Calculations on tetragonal TiW3Mn4 [P-4m2] with r2SCAN meta-GGA yield a bulk modulus of 130 GPa.
Calculations on orthorhombic Be4NiO5 [Pmn21] with r2SCAN meta-GGA yield a formation energy of -2.59 eV/atom.
Calculations on orthorhombic TiAlAs2 [Pnnm] with r2SCAN+rVV10 yield a formation energy of -0.76 eV/atom.
Calculations on tetragonal Ni4Pd13Sn3 [P4/mmm] with DFT (PBEsol) yield a volume of 14.4 Å³/atom.